Q: What does DFT-PBE give for tetragonal PZT 50/50 [P4/mmm, #123] (at p = 9 GPa)?
A: The lattice constant a is 4.032 Å, the lattice constant c is 7.983 Å, the density is 8.309 g/cm³, the mean distance to the nearest neighbour is 2.131 Å, the shortest distance from Pb to its first shell of neighbours is 2.767 Å and the longest distance from Pb to its first shell of neighbours is 2.909 Å.

Task: estimate the DFT-PBEsol result for monoclinic Ru-Co-Ni compound RuCoNi [Cm, #8] (+2.4% (100) biaxial strain).
Answer: lattice constant a 10.70 Å, lattice constant b 2.606 Å, lattice constant c 5.176 Å, density 10.35 g/cm³, mean distance to the nearest neighbour 2.498 Å and shortest distance from Ni to its first shell of neighbours 2.514 Å

Q: What does DFT-PBEsol give for monoclinic Hg-Pb-Sn compound HgPb2Sn [Cm, #8]?
A: The lattice constant a is 6.056 Å, the lattice constant b is 3.410 Å, the lattice constant c is 10.78 Å, the density is 11.08 g/cm³, the mean distance to the nearest neighbour is 3.193 Å and the β of the conventional cell is 98.98 °.

Task: estimate the DFT-r2SCAN result for cubic copper tin nitride Cu4SnN4 [P-43m, #215].
Answer: lattice constant a 4.750 Å, density 6.646 g/cm³ and mean distance to the nearest neighbour 2.032 Å